Computed values

formula  symmetry  theory  theoretical band gap [eV]
Li2TaPO6  No. 146  PW91  3.56